Calculated properties

[r2SCAN+rVV10 with HSE06 band edges] Fm-3m ScN(100) on P-3m1 CaI2(0001): valence offset (film less substrate) = 2.70 eV, conduction offset (film less substrate) = -0.65 eV